Q: What does HSE06 give for Mg12Se2S21 [P3]?
A: The D_calc is 2.75 g/cm³ and the formation energy with respect to competing phases is 49 meV per atom.